We ran PET-MAD-S 1.6 (machine-learned potential) on orthorhombic ordered Cd0.2Hg0.6Zn0.2Se (Imm2) and found that its formation energy is -0.47 eV per atom.
We ran r²SCAN on cubic magnesium tantalum oxide (Mg2Ta2O7) (Fd-3m) and found that its formation energy is -2.95 eV per atom.
We ran HSE06 on MgAg4P2 (P42/mnm) (remark: doubtful: it includes the strain energy of another functional's geometry) and found that its formation energy is -0.05 eV per atom.
When trigonal Hg3Zn3Se5Te (P3m1) is calculated with SevenNet-l3i5 (machine-learned potential), the formation energy is -0.40 eV per atom.